DFT results

Sc6AsSe3S2 (C2/m, No. 12)
functional: r2SCAN
spectral extent of optical hyperbolicity: 0.28 eV
mean imaginary part of the interband dielectric function from 800 to 2500 nm: 16

In5PtIr4 (P4/mmm, No. 123)
functional: r2SCAN
spectral extent of optical hyperbolicity: 0.00 eV
mean imaginary part of the interband dielectric function from 800 to 2500 nm: 21